DFT results

| Crystal | Symmetry | Theory | Maximum directional lattice thermal conductivity at 300 K from the Boltzmann transport equation with r2SCAN [W m-1 K-1] |
|---|---|---|---|
| AlCa₃Sb₃ | Pnma | r²SCAN+rVV10 | 2.79 |